First-principles data

Formula	Case	Method	Shortest C-Ru contact [Å]	Bader charge q_B of the C impurity [e]	Normal expansion relative to the clean grain boundary [Å]
C at the (11-24)[1-100] symmetric tilt grain boundary in hcp Ru	interstitial, 1.55 solute atoms per nm²	DFT (r2SCAN)	1.95	-0.77	0.07